crystal  system  method  remark  result
acetic acid-aided breaking of the Si-N bond in Si(NHSiH3)2F-NHSiH3, a cluster representing silicon nitride, by water in aqueous solution  explicit solvation by 3 further H2O, 1 mol dm⁻³ etchant, by an associative mechanism  ωB97M-V/SMD//B3LYP-D4  this method missed its lab check; in ωB97M-V/SMD it lies below a neighboring minimum, so is no barrier from that side  Gibbs free energy change at 25 °C from the isolated reactants to the third transition state (transfer of hydrogen) 23.0 kJ mol⁻¹
gas-phase dissociation MnCp(CO)(SMe2)⁻ (in loosely held pieces) → MnCp(SMe2)⁻ (as loosely held pieces) + CO  -  ωB97M-V//ωB97X-D3(BJ)  not checked against measurements; a ground state's spin is unsure; spin-contaminated  E_diss at 0 K 0.56 eV